CdHg2S3 (cadmium mercury sulfide) [No. 9], Se(S) (site 3 of 3), 1 in 18 by r2SCAN → substitutional energy 0.03 eV
Mg-Cu compound MgCu5 [No. 191], Mn(Mg), 1 in 6 by AM05 (remark: doubtful: it includes the strain energy of another functional's geometry) → substitutional energy 1.61 eV
Cd5ZnTe6 (cadmium zinc telluride) [No. 146], Sb(Te) (site 3 of 4), 1 in 12 by LDA (remark: doubtful: it includes the strain energy of another functional's geometry) → substitutional energy 1.48 eV
TaMo3Ge7Si [No. 6], W(Mo) (next to 9 Ge), 1 in 6 by r2SCAN+SOC (remark: doubtful: it includes the strain energy of another functional's geometry) → substitutional energy 0.66 eV
W3Si5C8 [No. 6], N(C) (site 6 of 8), 1 in 16 by r2SCAN+SOC (remark: doubtful: it includes the strain energy of another functional's geometry) → substitutional energy -1.02 eV
ZrNiSi (zirconium nickel silicide) [No. 44], Hf(Zr) (site 1 of 2), 1 in 8 by r2SCAN+rVV10 (remark: doubtful: it includes the strain energy of another functional's geometry) → substitutional energy 0.13 eV
chalcopyrite CuBS2, Br(S), 1 in 16 by LDA (remark: doubtful: it includes the strain energy of another functional's geometry) → substitutional energy 2.18 eV
Ca5NbN4F2 [No. 38], Sb(Nb), 1 in 4 by r2SCAN+D3(BJ)-ATM → substitutional energy 4.18 eV
NbIr7 [Fm-3m], Ag substituting for Ir (next to 12 Ir), 1 in 28 by r2SCAN (remark: doubtful) → substitutional energy 1.10 eV
cubic double perovskite Sr2AlTaO6, Sc(Ta), 1 in 4 by MACE-MPA-0 (machine-learned potential) → substitutional energy 3.24 eV
MgB4 (magnesium boride) [No. 62], Sc(Mg), 1 in 8 by optB88-vdW (remark: doubtful: it includes the strain energy of another functional's geometry) → substitutional energy -0.88 eV
Au2Sb (gold antimonide) [No. 194], Ga(Sb), 1 in 8 by PBEsol+D3(BJ) (remark: doubtful: it includes the strain energy of another functional's geometry) → substitutional energy -0.31 eV
Sc6PdSi2 [P31m], Ge substituting for Si, 1 in 6 by r2SCAN+SOC (remark: doubtful: it includes the strain energy of another functional's geometry) → substitutional energy -0.40 eV
benitoite-type BaSi4O9, Re(Si) (4-fold site), 1 in 8 by r2SCAN → substitutional energy 6.83 eV
IrPdNi2Si2 (iridium palladium nickel silicide) [No. 99], Ge(Si) (next to 1 Ir, 4 Ni and 4 Pd), 1 in 8 by r2SCAN+SOC (remark: doubtful: it includes the strain energy of another functional's geometry) → substitutional energy 0.79 eV
K2AuMnBr6 (potassium gold manganese bromide) [No. 2], Pb(K), 1 in 6 by r2SCAN → substitutional energy 1.71 eV